BaIrP (P213), (111) surface, ending in half a plane of Ba over Ir and, on the other side, ending in half a plane of Ba over P
functional: r²SCAN
mean surface energy γ: 1.05 J m-2
directionally averaged mean tensile surface stress f: 0.4 N/m

MoTe₂ (molybdenum ditelluride) (P6₃mc), (0001)-oriented surface, Te-terminated, with Mo, Te and Te beneath
functional: r2SCAN+rVV10
mean surface energy γ: 0.17 J m-2
energy per unit area to cleave the crystal: 21.1 meV Å⁻²
directionally averaged mean tensile surface stress f: 0.1 N/m

Ga₂TeSe₂ (I4₁md), (001)-oriented surface, terminated by half a plane of Ga, with Te beneath and, on the other side, terminated by half a plane of Ga, with 2 Se beneath
functional: r2SCAN+rVV10
mean surface energy γ: 0.82 J m-2
directionally averaged mean tensile surface stress f: 0.1 N/m

Hf2ZrPtAu2Al3 (Amm2), (010) surface, ending in Au over Hf and, on the other side, ending in Al over ZrPtAl
functional: r²SCAN
mean surface energy γ: 2.03 J m-2
directionally averaged mean tensile surface stress f: 1.5 N/m

ScCo (Pm-3m), (111) surface, ending in Co over Sc and, on the other side, ending in Sc over Co
functional: r²SCAN
mean surface energy γ: 2.04 J m-2
directionally averaged mean tensile surface stress f: 1.9 N/m

half-Heusler MgCuSb, (111)-oriented surface, Sb-terminated, with Cu beneath and, on the other side, Mg-terminated, with Cu beneath
functional: r²SCAN
mean surface energy γ: 1.14 J m-2
directionally averaged mean tensile surface stress f: 1.6 N/m

Fe₃Al₉Si (P6₃/mmc), (0001)-oriented surface, Si-terminated, with 3 Al beneath and, on the other side, terminated by 3 Al, with Fe₃Al₃ beneath
functional: r²SCAN
mean surface energy γ: 1.46 J m-2
directionally averaged mean tensile surface stress f: 1.9 N/m

Ni3C (R-3c), (0001) surface, ending in 3 Ni over C and, on the other side, ending in C over 3 Ni
functional: r²SCAN
mean surface energy γ: 2.43 J m-2
directionally averaged mean tensile surface stress f: 2.7 N/m

CrAl2 (Pnma), (001) surface, ending in Al over Al and, on the other side, ending in Cr over Al
functional: r²SCAN
mean surface energy γ: 1.53 J m-2
directionally averaged mean tensile surface stress f: 0.9 N/m

La5Sn2O12 (C2/m), (100) surface, ending in 2 O over 2 O and 2 La and, on the other side, ending in LaSn2O4 over 2 O
functional: r²SCAN
mean surface energy γ: 0.99 J m-2
directionally averaged mean tensile surface stress f: 1.1 N/m

Cu₂In₂SiS₆ (Cc), (20-1)-oriented surface, terminated by half a plane of S, with S beneath
functional: r²SCAN
mean surface energy γ: 0.61 J m-2
directionally averaged mean tensile surface stress f: 0.1 N/m

Co₄GaAl₃ (Pmmm), (001)-oriented surface, CoGa-terminated, with CoAl beneath and, on the other side, CoAl-terminated, with CoAl and CoAl beneath
functional: r²SCAN
mean surface energy γ: 2.04 J m-2
directionally averaged mean tensile surface stress f: 2.4 N/m

TbCr₄Al₈ (I4/mmm), (110)-oriented surface, terminated by 2 Cr, with 2 Al beneath and, on the other side, terminated by 2 Al, with 2 Al and TbCr₂ beneath
functional: r²SCAN
mean surface energy γ: 1.77 J m-2
directionally averaged mean tensile surface stress f: 1.2 N/m

Ir₄Ge₃Si (Pm), (101)-oriented surface, Ge-terminated, with Ge and 2 Ir beneath and, on the other side, Ge-terminated, with Si beneath
functional: r²SCAN
mean surface energy γ: 1.82 J m-2
directionally averaged mean tensile surface stress f: 2.7 N/m

SmCrGe3 (P63/mmc), (0001) surface, ending in SmGe3 over Cr and, on the other side, ending in Cr over SmGe3
functional: r²SCAN
mean surface energy γ: 1.06 J m-2
directionally averaged mean tensile surface stress f: 0.4 N/m

BaSrAg₂ (Amm2), (001)-oriented surface, Sr-terminated, with Ag beneath and, on the other side, Ba-terminated, with Ag beneath
functional: r²SCAN
mean surface energy γ: 0.36 J m-2
directionally averaged mean tensile surface stress f: 0.5 N/m

BeZnGe₂As₄ (I-42m), (101)-oriented surface, Ge-terminated, with As beneath and, on the other side, As-terminated, with Zn beneath
functional: r²SCAN
mean surface energy γ: 0.95 J m-2
directionally averaged mean tensile surface stress f: 1.6 N/m

Sr₂CaAg₂ (P4/mbm), (110)-oriented surface, terminated by 2 Ca, with Sr beneath and, on the other side, Sr-terminated, with Ag beneath
functional: r²SCAN
mean surface energy γ: 0.60 J m-2
directionally averaged mean tensile surface stress f: 0.6 N/m

Mn₂FeAl (Pmmm), (111)-oriented surface, Mn₂FeAl-terminated, with Mn₂FeAl beneath
functional: r²SCAN
mean surface energy γ: 1.87 J m-2
directionally averaged mean tensile surface stress f: 0.6 N/m

La8IrSe4S3 (R-3m), (0001) surface, ending in half a plane of Se over 4 La
functional: r2SCAN+rVV10
mean surface energy γ: 1.30 J m-2
directionally averaged mean tensile surface stress f: -0.1 N/m

SrMg (Pm-3m), (100)-oriented surface, Mg-terminated, with Sr beneath and, on the other side, Sr-terminated, with Mg beneath
functional: r²SCAN
mean surface energy γ: 0.62 J m-2
directionally averaged mean tensile surface stress f: 0.5 N/m

HoAgSn (P6₃mc), (10-12)-oriented surface, terminated by half a plane of Ag, with Sn and 2 Ho beneath and, on the other side, terminated by half a plane of Ag, with Sn beneath
functional: r²SCAN
mean surface energy γ: 1.18 J m-2
directionally averaged mean tensile surface stress f: 0.8 N/m

RuIrPdPt (P4mm), (100) surface, ending in IrPt over RuPd and, on the other side, ending in RuPd over IrPt
functional: r²SCAN
mean surface energy γ: 2.64 J m-2
directionally averaged mean tensile surface stress f: 2.3 N/m

Fe₃Ge₂ (R-3m), (0001)-oriented surface, terminated by 2 Ge, with 3 Fe beneath and, on the other side, terminated by 3 Fe, with Ge beneath
functional: r²SCAN
mean surface energy γ: 1.40 J m-2
directionally averaged mean tensile surface stress f: 1.7 N/m

Y₄GaCBi (Cmcm), (110)-oriented surface, Ga-terminated, with Y beneath and, on the other side, C-terminated, with YBi beneath
functional: r²SCAN
mean surface energy γ: 1.20 J m-2
directionally averaged mean tensile surface stress f: 0.6 N/m

NdPt₅ (P6/mmm), (10-10)-oriented surface, terminated by half a plane of Pt, with 2 Pt beneath and, on the other side, terminated by half a plane of Pt, with NdPt beneath
functional: r²SCAN
mean surface energy γ: 1.77 J m-2
directionally averaged mean tensile surface stress f: 1.9 N/m

ScPdZn (Cmcm), (001)-oriented surface, ScPd-terminated, with Zn beneath and, on the other side, Zn-terminated, with ScPd beneath
functional: r²SCAN
mean surface energy γ: 1.48 J m-2
directionally averaged mean tensile surface stress f: 1.2 N/m

Sc₃CuO (Cmcm), (010)-oriented surface, terminated by half a plane of Sc, with 2 O beneath and, on the other side, terminated by half a plane of Sc, with 2 Sc beneath
functional: r²SCAN
mean surface energy γ: 1.47 J m-2
directionally averaged mean tensile surface stress f: 0.1 N/m

La₃In₄Ge (I4/mcm), (110)-oriented surface, terminated by 2 In, with La beneath and, on the other side, La₂In₄-terminated, with 2 In beneath
functional: r²SCAN
mean surface energy γ: 0.95 J m-2
directionally averaged mean tensile surface stress f: 1.6 N/m

double perovskite Ba₂LuIrO₆, (111)-oriented surface, Lu-terminated, with BaO₃ beneath and, on the other side, BaO₃-terminated, with Ir beneath
functional: r²SCAN
mean surface energy γ: 1.70 J m-2
directionally averaged mean tensile surface stress f: 0.9 N/m

DyCuGe (P63mc), (0001) surface, ending in Cu over Ge and, on the other side, ending in Dy over Ge
functional: r²SCAN
mean surface energy γ: 1.72 J m-2
directionally averaged mean tensile surface stress f: 1.2 N/m

Y2Rh2CuSi3 (Amm2), (001) surface, ending in Cu over Si and, on the other side, ending in Y over Si, 2 Rh, Si, Y and Si
functional: r²SCAN
mean surface energy γ: 1.73 J m-2
directionally averaged mean tensile surface stress f: 0.3 N/m